Simulation summary

BaIrNiZn (space group R3m), Au substituting for Zn, 1 in 8; DFT-LDA (remark: doubtful: it includes the strain energy of another functional's geometry); substitution energy E_sub: 0.28 eV
TiNb2 (space group No. 139), Hf at the Ti position (Hf(Ti)), 1 in 9; hybrid DFT (HSE06); substitution energy E_sub: 0.00 eV